First-principles data

Crystal & Space group & System & Functional & Remark & Result \\
\hline
bare W(110) & - & reaction CHO2* → H* + CO2 at a full inhibitor layer of HCOOH (bound by HCOOH → CHO2* + ½ H2; 7.4 per nm²), 1.48 nm² cell & transition-state theory on r²SCAN+rVV10 & this method missed its lab check on layers' densities and losses; a higher saddle may lie on the way; the loss may only thin the layer & base-10 logarithm of the per-site net rate in s⁻¹ at 150 °C, assuming no competing reactions -4.2; base-10 logarithm of the per-site net rate in s⁻¹ at 250 °C, assuming no competing reactions -0.4; base-10 logarithm of the per-site net rate in s⁻¹ at 350 °C, assuming no competing reactions 2.0; base-10 logarithm of the per-site net rate in s⁻¹ at 450 °C, assuming no competing reactions 3.6 \\
gas-phase reaction Mg(OMe)2 + NH3 → Mg(NH2)(OMe) + MeOH & - & - & CCSD(T)//PBE0-D3(BJ) & not checked against measurements; the saddle lies below the separated products; the reactants first form a complex; the barrier from the reactants' complex may be much higher & apparent enthalpy barrier of the single step at 298 K, relative to infinitely separated reactants -33.3 kJ mol⁻¹ \\
tantalum disilicide (TaSi2) & P6_222 & Ag diffusion by exchange with a vacancy, on the Ta sublattice, in a pair with one Ta vacancy & RPBE on r²SCAN geometries & not checked against measurements; an upper bound; a lower path may be missing; activation energies built on it missed their lab check & Em (3D) 5.30 eV; highest saddle-point energy for solute jumps, relative to the most stable solute–vacancy pair 3.66 eV \\
gaseous CoCp(C2H4)2 & - & - & PBE0-D3(BJ) & - & dipole moment μ 0.65 D; E(HOMO) -5.78 eV; calculated HOMO-LUMO separation 5.23 eV; zero-point energy (ZPE) 510.9 kJ mol⁻¹; standard entropy S° at 298 K 411 J/(mol K); strongest IR band position (harmonic) 3143 cm-1 \\
scission of chemisorbed CH2CHC into adsorbed CHCHC and adsorbed H on CsCl-type RuSi(110) with Ru/Si termination & - & - & optB88-vdW//rev-vdW-DF2 & the same calculation in rev-vdW-DF2 missed its lab check & forward barrier Ea,fwd, referenced to the adsorbed reactant 1.47 eV \\
palladium (Pd) & Fm-3m & H interstitial at the 1/2⟨110⟩ edge dislocation, Burgers vector b = 1/2⟨110⟩, ξ = ⟨112⟩, glide on (111), linear defect density of 1 per 9.5 Å & DFT-PBEsol & - & nearest-neighbor distance of H at the dislocation core 1.84 Å; Löwdin atomic charge of H at the dislocation core -0.11 e; core-centre distance of the minimum-energy site 5.3 Å; ΔV/V (Voronoi) of its most favorable site in the clean core 4.9 % \\
amorphous In-Ga-Zn-O (In:Ga:Zn = 3:1:2) & - & In atom (bonded to 4 O and 1 H; to 5 O without the defect; 2.16 Å from the defect) at an O vacancy holding one H (charge +1; as H on metal; the missing O was bonded to 2 In and 1 Ga; nearest metals Ga at 1.8 Å, In at 2.2 Å, In at 2.4 Å, Ga at 3.4 Å and Zn at 3.5 Å) & HSE06 on r²SCAN geometries & such values missed their lab check, which had only other elements; a learned potential made the glass; the sign means little, as η is near 1 & ¹¹⁵In quadrupolar coupling constant C_Q 144 MHz \\
an O vacancy holding one H in amorphous In-Zn oxide (In:Zn = 1:5) & - & - & HSE06 (relaxed in HSE06) & a learned potential made the glass; not checked against measurements & SD over sites of the lowest one-hop barrier, H moving among the metal atoms, q = +1 0.62 eV \\
Si(001)/SiO2 interface & - & Si dangling bond (backed by three Si, a model of the Pb1 centre) near the interface, 0.6 Å into the Si from interface 2, total charge 0, reaction: Si• + H2 → Si-H + H & HISS & one path at one site in one model; the same calculation in HSE06 missed its lab check & EIS relative to neutral DB + H2(g) 0.12 eV; ΔETS vs. DB⁰ + H2(g) 1.14 eV; total-energy change from separated reactants to separated products 0.99 eV \\
Al(C2H5)3Cl* + TaCl4* → Al(C2H5)2Cl* + Ta(C2H5)Cl4* step on the (110) surface of Al3Ta with Al termination & - & - & harmonic transition-state theory on optB88-vdW//rev-vdW-DF2 & the same calculation in rev-vdW-DF2 missed its lab check on barriers; the program warned about an electronic state; the surface itself rearranges & 200 °C forward rate constant per site at unit coverages, log10(k/s⁻¹) -6.2; 300 °C forward rate constant per site at unit coverages, log10(k/s⁻¹) -3.2; 400 °C forward rate constant per site at unit coverages, log10(k/s⁻¹) -1.0 \\
bare Mo(110) versus β-Si3N4(0001) with 6.0 OH and 6.0 NH per nm² & - & initial uptake of MoCl5 after the inhibitor (dimethylamino)trimethylsilane (100 Pa; a full layer wherever it stays), precursor at 10 Pa & transition-state theory on r²SCAN+rVV10 (no better than guessing on published processes) & this method missed its lab check on sticking probabilities; first steps on ideal surfaces, not a film's selectivity; the slab has a lower form; this approach missed its lab check on selectivity; uptake on Mo(110) may be too high; uptake on hydroxylated Si3N4 is rough & log10(rate on Mo(110) / rate on hydroxylated Si3N4) at 250 °C 17.9; log10(rate on Mo(110) / rate on hydroxylated Si3N4) at 400 °C 14.9; log10(rate on Mo(110) / rate on hydroxylated Si3N4) at 550 °C 13.0 \\
vacuum-separated ZrO2 (100) slab containing 6 cation planes and constructed from the antipolar orthorhombic structure (space group Pbca) & - & reference cell for hkl: 10.1 × 5.3 × 5.1 Å, adsorbate loading per face: 1 HCl per 27 Å² & one-shot HSE06 on r²SCAN+rVV10 orbitals and geometries & not checked against measurements & surface energy per unit area (mean of both faces, relative to the crystal and free HCl at 0 K) 0.65 J m-2; energy with respect to the bulk monoclinic (P21/c) phase and isolated HCl at 0 K 235.9 meV per cation; parent-crystal ΔE vs. bulk monoclinic (P21/c) 54.5 meV per cation; energy of adsorption on the initially bare film, per HCl (negative when energetically favoured) -1.843 eV \\
CHCHCHCHCHCH_ads on copper (111) & - & - & optB88-vdW//rev-vdW-DF2 & the same calculation in rev-vdW-DF2 missed its lab check & formation energy relative to CH4(g) and H2(g) 7.80 eV \\
a-GaZnO (Ga:Zn = 1:2) & - & Ga atom (with a share of the trapped electrons; neighbours O at 1.85, 1.91 and 1.99 Å; nearest metal Ga at 2.42 Å; 1.72 Å from the defect) at an O vacancy (charge 0; the missing O was bonded to 2 Ga and 2 Zn; nearest metals Ga at 1.6 Å, Ga at 1.7 Å, Zn at 2.6 Å, Zn at 2.8 Å and Zn at 3.3 Å) & r²SCAN ΔSCF & not checked against measurements; a learned potential made the glass; includes a lasting rearrangement of the glass & ΔBE(Ga 2p) relative to the Ga mean in the defect-free film -0.24 eV \\
IrAl & Pm-3m & isolated [110] nanowire with a diameter of 1.53 nm, made, 58-atom Al29Ir29 repeat unit & RPBE on rescaled r²SCAN geometries & not checked against measurements & energy per atom relative to the bulk crystal at 0 K 0.511 eV/atom; surface excess energy based on nominal area at 0 K 2.28 J m-2 \\
a-InGaO (In:Ga = 1:1) & - & O atom (bonded to 3 In and 1 Ga; 3.60 Å from the defect) at interstitial H (charge +1; as a hydroxyl; nearest metals In at 2.7 Å, In at 2.7 Å, Ga at 2.8 Å, In at 2.8 Å and In at 2.9 Å) & HSE06 on r²SCAN geometries & such values missed their lab check; a learned potential made the glass; includes a lasting rearrangement of the glass & ¹⁷O NMR quadrupolar coupling parameter C_Q 2.34 MHz \\
surface reaction SiH3SiH_ads → SiH3_ads + SiH_ads at the Ni/Si-terminated (111) surface of NiSi & - & - & rev-vdW-DF2 & not checked against measurements & energy of reaction with all species adsorbed separately -1.04 eV \\
clean Si(111)-2×2 with adatoms & - & reaction SiH3CH3(g) → SiH3* + CH3* (dissociative adsorption; SiH3 goes to the Si rest atom and CH3 to the Si adatom) at an adatom and the nearest rest atom (bare Si and bare Si), 1.54 nm² cell & rev-vdW-DF2//r²SCAN+rVV10 & r2SCAN+rVV10 missed its lab check on barriers & activation energy Ea measured from the adsorbed state 1.16 eV; ΔE‡ relative to separated reactants 0.78 eV; energy barrier in the reverse direction 2.63 eV; overall energy barrier (largest rise from any state to a subsequent one) 1.16 eV \\
the reaction CHCHCHCHCCHC* + O* → CCHCHCHCCHC* + OH* on Ni(111) & - & - & rev-vdW-DF2 & this method missed its lab check & reaction barrier referenced to the separately adsorbed reactants 1.21 eV \\
non-crystalline SiO2 with 4.1 surface OH groups per square nanometer & - & reaction O-H* + RuCp2 → O-Ru(C5H5)* + CpH (RuCp2 = bis(cyclopentadienyl)ruthenium), surface cell area 1.45 nm², p = 10 Pa & transition-state theory on HSE06-D3(BJ)//r²SCAN+rVV10 & r2SCAN+rVV10 missed its lab check on sticking probabilities; one patch of a glass that a learned potential made; the adsorbed and transition states count from slightly different forms of the surface; the reference surface relaxed to a lower form; the slab has a lower form & Arrhenius Ea of the reaction from the adsorbed state at 250 °C 1.77 eV; base-10 logarithm of the unimolecular rate constant from the adsorbed state in s⁻¹ at 250 °C -5.2 \\
p-OSG (SiCOH) with 2 CH3 per 3 Si (cell composition Si27C18O45H54) & - & one N2 molecule & PBE0-D3(BJ) on r²SCAN+rVV10 geometries & not checked against measurements; the glass is a bond-switching model & energy of solution at the energetically preferred site (w.r.t. the free gas, negative means bound, median of 5 model cells) -0.21 eV \\
appearance of Br⁺ from gaseous SbH2Br under electron impact (co-products: SbH2 + 2 e⁻) & - & - & PBE0-D3(BJ)//ωB97X-D3(BJ) & not checked against measurements & thermochemical reaction threshold ΔE(0 K) 14.47 eV \\
non-crystalline HfO2 with 6.7 surface OH groups per square nanometer & - & reaction SiMe2(NMe2)2 → SiMe2(NMe2)* + NMe2* (SiMe2(NMe2)2 = bis(dimethylamino)dimethylsilane), lateral cell area: 1.19 nm² & r²SCAN+rVV10 & not checked against measurements; one patch of a glass that a learned potential made; other bonds change too & energy change from isolated reactants to adsorbed products, surface annealed -0.83 eV \\
GeSi3 & P-4m2 & Pd on Si's site, an ordered alloy, on the 1c site with 4 Si neighbours at a mean 2.36 Å & DFT-HSE06 & this method missed its lab check & most positive thermodynamically stable charge state 1 e; minimum stable charge q_min -1 e \\
Cu3Ti-type Cu3Sn & - & (001)-oriented top face, current lying in the (001) plane and normal to [100], single-crystalline, specularity p = 0, a axis shorter than b & r²SCAN + a Boltzmann size-effect model & not checked against measurements; its bulk resistivity comes from a calculation that missed its lab check & line resistivity at 295 K (5 nm CD, aspect ratio 1) 22.9 micro-ohm cm; line resistivity at 295 K (10 nm CD, aspect ratio 1) 14.6 micro-ohm cm; line resistivity at 295 K (20 nm CD, aspect ratio 1) 10.3 micro-ohm cm \\
BPSG (Si28B6P4O75 model, Si:B:P = 14:3:2) & - & reaction P=O + NH3 → P(NH2)-OH of one molecule with one P=O bond, selected typical bond: 1.45 Å, bonds from target P to O: 1.45, 1.56, 1.57 and 1.58 Å, coordination of the double-bond O: 1 P & PBE0-D3(BJ) on r²SCAN+rVV10 geometries & the glass is a bond-switching model & calculated Γ-point band gap of the cell before the molecule is introduced 7.63 eV; calculated Γ-point electronic gap of the cell in the initial state (molecule in place, not yet reacted) 6.60 eV; calculated gamma-point energy gap of the simulation cell at the TS geometry 6.97 eV; calculated Eg (supercell, Γ, product state) 6.83 eV \\
the gas-phase dissociative electron attachment e⁻ + Sc(OH)2 → Sc(OH) + OH⁻ & - & - & r²SCAN-D4//ωB97X-D3(BJ) & not checked against measurements & thermochemical reaction threshold ΔE(0 K) 3.60 eV \\
hydrogenated amorphous carbon (a-C:H) with 36% H (modelled as C96H54) & - & one H2O molecule, at one cell's bottleneck, in a ring of 21 C atoms, centred 1.31 Å from the nearest atom of the undisturbed glass, closest contact H to C 1.73 Å & r²SCAN on r²SCAN+rVV10 geometries & not checked against measurements; the glass is a bond-switching model; for the intact gas, which may also react with the glass & permeation barrier (highest point on the lowest-barrier path through the glass, relative to the free gas) 1.05 eV; ETS − E_min for diffusion (TS: highest point of the easiest path through the glass, min: lowest-energy site) 1.40 eV \\
a free-standing (100) film of 6 cation layers cut from polar orthorhombic (Pca21) Hf0.5Zr0.5O2 & - & polar axis c, Hf and Zr in alternate planes, with 2 NH3 taken up on each face per 26 Å² cell & r²SCAN+rVV10 & not checked against measurements & surface energy per unit area (mean of both faces, relative to the crystal and free NH3 at 0 K) 0.58 J m-2; energy with respect to the bulk monoclinic (P21/c) phase and isolated NH3 at 0 K 192.2 meV per cation; parent-crystal ΔE vs. bulk monoclinic (P21/c) 38.7 meV per cation; energy of adsorption on the initially bare film, per NH3 (negative when energetically favoured) -1.031 eV \\
C diffusion into the stepped Mo(321) surface & - & 1.8 × 10¹⁴ C atoms/cm², migration from the most favorable site no deeper than 2.15 Å to the most favorable one 2.15–4.3 Å deep & RPBE on rescaled rev-vdW-DF2 geometries & - & zero-point-exclusive overall barrier height 1.90 eV \\
Gd,Ti-codoped polar orthorhombic (Pca2_1) ZrO2 with Gd on 6.25% and Ti on 3.12% of the cation sites and compensating vacancies on 1.56% of the O sites & - & zero stress, single Zr29Gd2TiO63 SQS, homogeneous polarization switching via the tetragonal phase & HSE06 on r²SCAN+rVV10 geometries & not checked against measurements & polarisation switching barrier 20.4 meV per formula unit \\
Cu2O(100) with bridging OH at an areal density of 5.6/nm², standing in for copper's native oxide & - & bis(ethylcyclopentadienyl)ruthenium adsorbed on a full inhibitor layer of bis(dimethylamino)dimethylsilane (bound by SiMe2(NMe2)2 + H* → SiC4H12N* + C2H7N; 1.4 per nm²), less one molecule per cell,, surface cell area 1.43 nm², p = 10 Pa & transition-state theory on rev-vdW-DF2//r²SCAN+rVV10 & not checked against measurements; with estimated vibrations & log10 of the equilibrium fractional coverage by the intact molecule at 250 °C, ignoring reactions -5.1 \\